At the LDA level, the (001) surface of Ti5WRu6 (space group Immm) (6.5 Å film) (remark: doubtful: it includes the strain energy of another functional's geometry) shows a γ_surf of 2.91 J/m².

According to r2SCAN, the (100) surface of Ru2SrSiP (space group I4mm, tetragonal) (d_slab = 4.1 Å) has a γ_surf of 1.81 J/m².

At the PBEsol level, the (0001) surface of Al4Cu2Fe (space group R-3m, rhombohedral) (d_slab = 6.6 Å) shows a γ_surf of 1.60 J/m².

At the BLYP level, the (110) surface of PdCoFeMn (space group P4mm, tetragonal) (d_slab = 7.7 Å) (remark: doubtful: it includes the strain energy of another functional's geometry) shows a γ_surf of 1.26 J/m².

At the HSE06 level, the (100) surface of Sr2Cu2ZnO2Se2 (space group I4/mmm) (8.1 Å film) shows a γ_surf of 0.79 J/m².

According to HSE06, the (110) surface of Mg4Ca5Sr (space group P4/mmm, tetragonal) (d_slab = 5.6 Å) (remark: doubtful: it includes the strain energy of another functional's geometry) has a γ_surf of 0.50 J/m².

At the LDA level, the (101) surface of Pd3Mn2 (space group I4/mmm, tetragonal) (d_slab = 9.0 Å) (remark: not the ground state; doubtful: it includes the strain energy of another functional's geometry) shows a γ_surf of 2.16 J/m².

At the PET-MAD-S 1.6 (machine-learned potential) level, the (11-20) surface of Sc4SnC2Se (space group P-6m2) (5.1 Å film) shows a γ_surf of 1.60 J/m².

According to PET-OMat-S (machine-learned potential), the (100) surface of Mg2YAu2 (space group I4/mmm) (8.1 Å film) has a γ_surf of 0.82 J/m².

At the PET-OMAD-S (machine-learned potential) level, the (010) surface of AlInSe2 (space group Cc, monoclinic) (d_slab = 8.7 Å) shows a γ_surf of 0.15 J/m².

At the vdW-DF3-opt2 level, the (10-10) surface of CaCuSn (space group P-62m) (19.1 Å film) (remark: doubtful: it includes the strain energy of another functional's geometry) shows a γ_surf of 1.02 J/m².

At the r2SCAN+D3(BJ) level, the (010) surface of AgAu5 (space group Cmmm, orthorhombic) (d_slab = 12.4 Å) shows a γ_surf of 1.40 J/m².

According to vdW-DF3-opt2, the (010) surface of Sc5S6 (space group C2/m, monoclinic) (d_slab = 10.9 Å) (remark: doubtful: it includes the strain energy of another functional's geometry) has a γ_surf of 1.68 J/m².

According to PET-OMat-S (machine-learned potential), the (11-20) surface of CuAg3Co3 (space group R3m, rhombohedral) (d_slab = 4.0 Å) has a γ_surf of 1.30 J/m².

According to PBEsol, the (001) surface of KAsF6 (space group C2/m) (4.2 Å film) has a γ_surf of 0.04 J/m².

At the PET-MAD-S 1.6 (machine-learned potential) level, the (110) surface of L21 Ru2TiSi (d_slab = 14.7 Å) shows a γ_surf of 2.73 J/m².